Q: What does DFT (PBEsol) give for LaRu<sub>2</sub> (Fd-3m) (lattice parameters set to LaCo<sub>2</sub> values)?
A: The wavenumber of the lowest-lying optical phonon at the Brillouin zone centre (negative if imaginary) is -79.81 1/cm.

Task: estimate the vdW-DF-cx result for CdHg<sub>4</sub>SeTe<sub>4</sub> (R3m).
Answer: theoretical band gap 0.00 eV

Q: What does DFT (r2SCAN) give for BaGeSb (P-6m2)?
A: The ħω_p (directional average) is 4.430 eV, the intraband plasma frequency ω<sub>p</sub> (E ∥ ab) is 4.837 eV, the Drude ħω_p (c-axis component) is 3.475 eV, the orientation-averaged ρλ product is 20.41 10⁻¹⁶ Ω m², the ρ<sub>0λ</sub> within the basal plane is 17.81 10⁻¹⁶ Ω m² and the ρλ product along [001] is 28.84 10⁻¹⁶ Ω m².

Q: What does DFT (PBEsol) give for L21 MnCo<sub>2</sub>Al (remark: without LO-TO splitting)?
A: The highest Γ-point phonon frequency is 360 1/cm.

Q: What does AM05 give for cadmium metastannate (Cmcm)?
A: The directionally averaged hole effective mass (harmonic mean) is 2.670 mₑ.

Q: What does HSE03 give for Mg<sub>3</sub>PBr<sub>3</sub> (Pm)?
A: The theoretical direct gap E<sub>g</sub>,dir is 2.646 eV.

Task: estimate the DFT (PBEsol) result for NbVSi (P4/nmm).
Answer: electrical resistivity at 300 K 22.4 uOhm cm

Q: What does DFT (PBEsol) give for MgGaP (P4/nmm)?
A: The density of states within about 0.4 eV of the Fermi energy is 0.328 states/eV per atom and the frequency of the highest optical mode at Γ in the computed cell is 348.9 1/cm.

Task: estimate the WC result for Mo<sub>2</sub>TaSi<sub>3</sub> (Amm2).
Answer: formation energy -0.22 eV per atom

Q: What does hybrid DFT (HSE06) give for germanium(IV) sulfide (I-42d) ((110) plane strained biaxially by +2.4%, remaining dimensions unchanged)?
A: The mean NN distance is 2.234 angstrom, the minimum first-shell distance around Ge is 2.234 angstrom and the maximum first-shell bond length around germanium is 2.235 angstrom.

Q: What does DFT (LDA) give for Ag2In (Immm) (remark: doubtful: it includes the strain energy of another functional's geometry)?
A: The formation energy is -0.05 eV per atom.

Task: estimate the SevenNet-0 (machine-learned potential) result for Sn<sub>2</sub>Ge<sub>4</sub>SiC (Fmm2) (ε_[001] = +2.4%, uniaxial) (remark: doubtful: it relaxed to a cell whose proportions differ from the given one's by over 8%).
Answer: average volume per atom 22.6 Å^3/atom

Task: estimate the AM05 result for OsTlCl<sub>6</sub> (R-3m).
Answer: theoretical band gap 0.59 eV

Task: estimate the optB86b-vdW result for Sr2CrO2Cl2 (I4/mmm) (remark: not the ground state).
Answer: theoretical band gap 0.40 eV

Q: What does DFT (r2SCAN) give for copper(II) oxide (P4<sub>2</sub>/mmc) (lattice parameters set to AgO values)?
A: The ρ<sub>0λ</sub> within the basal plane is 20.68 10⁻¹⁶ Ω m² and the ρλ product along [001] is 10.79 10⁻¹⁶ Ω m².

Task: estimate the hybrid DFT (HSE06) result for Ca<sub>2</sub>ScBiO<sub>6</sub> (R-3).
Answer: Debye temperature from elastic wave velocities 517.4 K

Q: What does PET-MAD-S 1.6 (machine-learned potential) give for zinc-blende GaN (F-43m) (+1.5% shear strain between [110] and [001])?
A: The elastic strain energy is 1.287 meV per atom and the shear stress component is 2.409 GPa.

Task: estimate the r²SCAN+rVV10 result for Cu<sub>3</sub>In<sub>2</sub>ScO<sub>6</sub> (C2/m) (lattice parameters set to Cu<sub>3</sub>In<sub>2</sub>AlO<sub>6</sub> values).
Answer: theoretical direct gap E<sub>g</sub>,dir 1.624 eV

Q: What does DFT (PBEsol) give for Li2HgCl3I (P1)?
A: The modulus of rigidity (Hill average) is 5.21 GPa, the E<sub>VRH</sub> is 13.90 GPa, the ν<sub>VRH</sub> is 0.334, the longitudinal sound velocity v<sub>l</sub> (polycrystalline) is 2.318 km/s and the polycrystalline shear wave velocity is 1.157 km/s.

Q: What does N12 give for Ta<sub>5</sub>Pt (C2/m) (biaxially strained by +0.75% in the (100) plane)?
A: The density of states within about 0.2 eV of the Fermi energy is 0.681 states/eV per atom, the elastic strain energy is 1.729 meV per atom and the mean in-plane stress σ<sub>∥</sub> (positive = tensile) is 2.310 GPa.

Task: estimate the DFT (r2SCAN) result for In2BiSbS4 (P2/m).
Answer: ρ 5.642 g/cm³, mean NN distance 2.876 angstrom, cell parameter a 7.049 angstrom, lattice constant b 4.071 angstrom, c-axis length 7.443 angstrom and conventional unit cell angle β 108.4 degrees

Task: estimate the r²SCAN-L result for MgSc<sub>3</sub>O (Pm-3m) (+1.5% shear deformation between [110] and [001]).
Answer: density of states within about 0.2 eV of the Fermi energy 0.544 states/eV per atom, elastic strain energy 0.999 meV per atom and shear stress component 1.177 GPa

Q: What does OFR2 give for MoCrN (P4/nmm)?
A: The density of states within about 0.2 eV of the Fermi energy is 0.488 states/eV per atom.

Q: What does DFT (PBEsol) give for CaAuZn<sub>3</sub> (I4mm)?
A: The electrical resistivity at 300 K is 14.3 uOhm cm.